First-principles data

We ran r2SCAN+rVV10 on a surface Ga atom (bonded to 4 O, and to N of the adsorbate; 2.3 Å below the adsorbate-free surface's top heavy atom) beside intact adsorbed aniline on amorphous InGaZnO4 bearing 6.9 OH groups per square nanometer (adsorbed at a surface density of 0.86 × 10¹⁴ per cm²) (remark: one small patch, and a learned potential made the glass; the surface is metastable, as it has a lower form) and found that its distance from Ga to its nearest bonded O neighbour is 1.84 Å, its max. Ga-O bond distance is 1.96 Å and its substrate–adsorbate bond distance d(Ga–N) is 2.26 Å.

When a surface Ga atom (bonded to 6 O; 1.5 Å below the surface's top heavy atom; one of 4 alike) of bare (010) face of beta-Ga2O3 is calculated with r2SCAN+rVV10 (remark: the surface is metastable, as it has a lower form), the distance from Ga to its nearest bonded O neighbour is 1.85 Å and the max. Ga-O bond distance is 2.21 Å.